Crystal & Space group & Case & Method & Remark & Result \\
\hline
β-copper(I) iodide & No. 164 & - & r2SCAN+rVV10 & - & constant-volume specific heat capacity at 298 K 0.256 kJ/(kg K) \\
Sr2CaP4 & Fdd2 & - & r2SCAN+rVV10 & - & maximum phonon frequency 412 cm^-1; highest zone-centre LO frequency 411 cm^-1; centroid of the phonon DOS 195 cm^-1; first-moment Debye temperature 374 K; widest gap in the phonon density of states 72 cm^-1; vibrational zero-point energy 36.3 meV/atom \\
Mg2MnVN4 & Pmn21 & - & r²SCAN & has imaginary modes; without LO-TO splitting & top zone-centre optical mode 771 cm^-1 \\
RbSmMgS3 & P21/m & - & r2SCAN+rVV10 & - & nearest-neighbour Mg–S distance 2.38 Å; nearest-neighbour Sm–S distance 2.73 Å; nearest-neighbour Rb–S distance 3.35 Å \\
NaZnSiO3(OH) & No. 19 & - & r²SCAN & signs depend on the cell's orientation & ionic contribution to the electro-optic coefficient r52 0.00 pm/V; ionic contribution to the electro-optic coefficient r63 -0.08 pm/V; ionic contribution to the electro-optic coefficient r41 -0.06 pm/V \\
chromium arsenate & No. 74 & - & r2SCAN+U and HSE06 & - & position of the strongest infrared absorption band 894 cm^-1; intensity of the strongest IR band 759 km/mol; sum of infrared (IR) band intensities 4380 km/mol; maximum polar-mode LO frequency ω_LO 998 cm^-1 \\
BaYAuSe3 & No. 63 & electrons in the conduction band & r2SCAN with spin–orbit coupling & - & Seebeck coefficient S at room temperature and doping concentration 1e+18 cm⁻³ -512 μV K⁻¹; Seebeck coefficient S at room temperature and doping concentration 1e+19 cm⁻³ -316 μV K⁻¹; Seebeck coefficient S at room temperature and doping concentration 1e+20 cm⁻³ -140 μV K⁻¹; Seebeck coefficient S at room temperature and doping concentration 1e+21 cm⁻³ -37 μV K⁻¹ \\
KGdTe2 & No. 166 & - & HSE06 & - & electronic contribution to the dielectric constant 5.81; refractive index (RI) 2.41; optical anisotropy Δn 0.370; reflectance in the transparent region below the gap 0.171; high-frequency polarizability α_∞ 20.9 Å³ per formula unit \\
MgGaAlS4 & No. 82 & p-type carriers & r2SCAN with spin–orbit coupling & - & Seebeck coefficient S at T = 600 K and doping concentration 1e+18 cm⁻³ 843 μV K⁻¹; Seebeck coefficient S at T = 600 K and doping concentration 1e+19 cm⁻³ 645 μV K⁻¹; Seebeck coefficient S at T = 600 K and doping concentration 1e+20 cm⁻³ 446 μV K⁻¹; Seebeck coefficient S at T = 600 K and doping concentration 1e+21 cm⁻³ 247 μV K⁻¹ \\
ordered In0.75Al0.25Sb & No. 215 & - & HSE06 with spin–orbit coupling & - & 600 K thermoelectric power (TEP) without doping -366 μV K⁻¹; 900 K thermoelectric power (TEP) without doping -249 μV K⁻¹ \\
luzonite Ga0.75Al0.25As & No. 215 & electrons in the conduction band & PBEsol on HSE06 bands & - & DOS effective mass including valley degeneracy at room temperature 0.091 m0; effective DOS N_eff (T = 300 K) 0.069 ×10¹⁹ per cm³; modeled Seebeck coefficient at a carrier concentration of 1 × 10¹⁸ cm⁻³ and 300 K -160 μV K⁻¹; highest model-predicted power factor (PF) at room temperature 20 μW/(cm K²); electronic contribution to the dielectric constant 10.4; static dielectric constant 12.4 \\
CaPtP & Pmc21 & electrons & HSE06 with spin–orbit coupling & - & Seebeck coefficient S at room temperature and doping concentration 1e+18 cm⁻³ -25 μV K⁻¹; Seebeck coefficient S at room temperature and doping concentration 1e+19 cm⁻³ -60 μV K⁻¹; Seebeck coefficient S at room temperature and doping concentration 1e+20 cm⁻³ -111 μV K⁻¹; Seebeck coefficient S at room temperature and doping concentration 1e+21 cm⁻³ -29 μV K⁻¹ \\
AlRhF6 & No. 148 & - & r²SCAN & - & square root of the c-axis mean-square displacement (MSD) of Al at 298 K 0.067 Å; r.m.s. amplitude of thermal vibration of Al transverse to the c-axis at T = 298 K 0.070 Å; square root of the c-axis mean-square displacement (MSD) of Rh at 298 K 0.061 Å; r.m.s. amplitude of thermal vibration of Rh transverse to the c-axis at T = 298 K 0.063 Å; square root of the c-axis mean-square displacement (MSD) of F at 298 K 0.093 Å; r.m.s. amplitude of thermal vibration of F transverse to the c-axis at T = 298 K 0.088 Å \\
Mg3HgS4 & P-43m & - & r²SCAN & - & wavenumber of the most intense Raman band 56 cm^-1; strongest Raman peak area as % of total spectral area 65; scattering efficiency of the strongest Raman line 1100 ×10⁻⁹ per cm per sr; sum of the scattering efficiencies of all Raman lines 1600 ×10⁻⁹ per cm per sr; mean optical dielectric constant 4.62 \\
Ba2InSbS5 & No. 36 & p-type carriers & r2SCAN with spin–orbit coupling & - & Seebeck coefficient S at T = 900 K and doping concentration 1e+18 cm⁻³ 683 μV K⁻¹; Seebeck coefficient S at T = 900 K and doping concentration 1e+19 cm⁻³ 486 μV K⁻¹; Seebeck coefficient S at T = 900 K and doping concentration 1e+20 cm⁻³ 289 μV K⁻¹; Seebeck coefficient S at T = 900 K and doping concentration 1e+21 cm⁻³ 100 μV K⁻¹ \\
HgGeSe & No. 156 & - & r2SCAN and r2SCAN+rVV10 & - & static dielectric constant κ 13 \\
potassium silver carbonate & No. 54 & - & r²SCAN & - & dimensionless Fröhlich coupling strength for electrons 4.22; polaronic binding energy of a conduction electron 167 meV; m*_pol (electron) 5.8 m0; hole polaron coupling constant (Froehlich alpha) 6.65; mean LO phonon frequency ω_LO 38 meV \\
Cu2C3S3 & P-1 & - & HSE06 with spin–orbit coupling & - & intrinsic carrier concentration n_i at room temperature 1.6e+20 cm⁻³; intrinsic carrier concentration n_i at T = 600 K 2.1e+20 cm⁻³; intrinsic carrier concentration n_i at T = 900 K 3e+20 cm⁻³ \\
samarium nitride & No. 225 & - & HSE06 & - & electronic contribution to the dielectric constant 10.2; refractive index (RI) 3.20; optical anisotropy Δn 0.000; reflectance in the transparent region below the gap 0.274; high-frequency polarizability α_∞ 5.81 Å³ per formula unit \\
sillimanite-type lithium zinc fluorosulfate & - & - & r²SCAN & without LO-TO splitting & top zone-centre optical mode 1201 cm^-1 \\
ZrNb3O6 & No. 148 & p-type carriers & HSE06 with spin–orbit coupling & - & Seebeck coefficient S at T = 900 K and doping concentration 1e+18 cm⁻³ 740 μV K⁻¹; Seebeck coefficient S at T = 900 K and doping concentration 1e+19 cm⁻³ 542 μV K⁻¹; Seebeck coefficient S at T = 900 K and doping concentration 1e+20 cm⁻³ 344 μV K⁻¹; Seebeck coefficient S at T = 900 K and doping concentration 1e+21 cm⁻³ 148 μV K⁻¹ \\
zirconium pyrophosphate & No. 58 & p-type carriers & r2SCAN with spin–orbit coupling & - & maximum power factor per unit relaxation time (PF/τ) at room temperature 11 ×10¹⁰ W/(m K² s); maximum power factor per unit relaxation time (PF/τ) at 600 K 21 ×10¹⁰ W/(m K² s); maximum power factor per unit relaxation time (PF/τ) at 900 K 27 ×10¹⁰ W/(m K² s) \\
Bi3NbO7 & No. 20 & p-type carriers & HSE06 with spin–orbit coupling & - & Seebeck coefficient S at T = 900 K and doping concentration 1e+18 cm⁻³ 787 μV K⁻¹; Seebeck coefficient S at T = 900 K and doping concentration 1e+19 cm⁻³ 588 μV K⁻¹; Seebeck coefficient S at T = 900 K and doping concentration 1e+20 cm⁻³ 390 μV K⁻¹; Seebeck coefficient S at T = 900 K and doping concentration 1e+21 cm⁻³ 192 μV K⁻¹ \\
KZnSb & No. 187 & - & r2SCAN+rVV10 and r2SCAN & - & elastic modulus c11 95.4 GPa; elastic modulus c12 29.4 GPa; elastic modulus c13 6.0 GPa; elastic modulus c33 37.7 GPa; elastic modulus c44 11.3 GPa \\